Ti2SiGe [P2/m], neutral vacancy on the Ti sublattice, supercell of 24 atoms
functional: DFT-LDA
electronic DOS in a window of about ±0.4 eV centered on the Fermi energy: 0.709 states/eV per atom

titanium iron sulfide (TiFeS2) [P-3m1]
functional: DFT (PBE)
electronic DOS in a window of about ±0.2 eV centered on the Fermi energy: 0.757 states/eV per atom
Fermi velocity averaged over the Fermi surface: 2.488 10⁵ m/s
spin polarization near E_F: -57.28 %
largest atomic spin magnetic moment: 2.589 μB